Compound  Symmetry  Case  Theory  Result  observed
Bi2(TeO4)(TeO3)2  C2/c  -  DFT-HSE06  formation enthalpy -1.0 eV per atom  -
LaGe  Cmcm  (041) surface  DFT-r2SCAN  electron work function 2.1 eV  -
Tl3PaF8  Pm-3m  gap: HSE06, wavelength: 589, thickness: 500  DFT-r2SCAN  calculated Kane energy at the minimum direct band gap 0.98 eV  -
Ca<sub>3</sub>BiO<sub>6</sub>  #148  -  DFT-r2SCAN  largest atomic magnetic moment 0.17 Bohr magnetons; μ_0M_s 0.08 T; absolute spin polarisation at the Fermi level 100 %; energy change from FM to the most stable non-FM ordering 11 meV per magnetic atom  -
Pb<sub>3</sub>O<sub>4</sub>  #55  -  G0W0@r²SCAN  minimum direct gap from r²SCAN-based G₀W₀ 2.78 eV; offset of the smallest direct gap above the band gap in G0W0 starting from r2SCAN 0.56 eV  -
Hf<sub>4</sub>CuSi<sub>4</sub>  #12  (001)-oriented surface  DFT-r2SCAN  surface energy 2.0 J m⁻²  -
NdNiC  #131  -  DFT-r2SCAN  V/N 16 Å3/atom  -
SrB<sub>4</sub>S<sub>7</sub>  #31  -  DFT-HSE06  calculated VBM–CBM gap 3.9 eV  -
Li<sub>2</sub>CdGeS<sub>4</sub>  #31  -  r²SCAN+rVV10  total magnetic moment per atom 0.0 μB/atom  -
GaAsSe  #62  light: 638, lifetime: 1, gap: G0W0, bands: semilocal  G0W0@r²SCAN, with r²SCAN's spin-orbit correction  calculated cell absorber E<sub>g</sub> 2.11 eV  -
BaAgP  #194  -  DFT-HSE06  calculated VBM–CBM gap 0.8 eV  -
chalcopyrite-type CuPN<sub>2</sub>  -  -  DFT-r2SCAN  total magnetic moment per atom 0.0 μB/atom  -
C<sub>6</sub>O<sub>3</sub>N<sub>6</sub>  #4  -  G0W0@r²SCAN  calculated lowest direct energy gap at the G0W0 level including spin–orbit interaction 5.48 eV; lowest direct bandgap relative to the fundamental bandgap (one-shot GW with spin-orbit interaction) 0.13 eV  -
CsN<sub>2</sub>  #71  (121)-oriented surface  DFT-r2SCAN  electron work function 1.7 eV  -
tistarite (Ti<sub>2</sub>O<sub>3</sub>)  -  -  a learned potential, Reuss's bound at 300 K, on a structure that the potential relaxed and DFT didn't  MLIP-predicted bulk modulus (Reuss average) at 300 K 211.8 GPa  bulk modulus 206.1 GPa (α-Al2O3 type, 300 K, isothermal, Hill average of single-crystal constants, ultrasonic pulse)
Gd<sub>2</sub>Rh<sub>2</sub>Hg  #127  (100)-oriented surface  r²SCAN+rVV10  electron work function 3.8 eV  -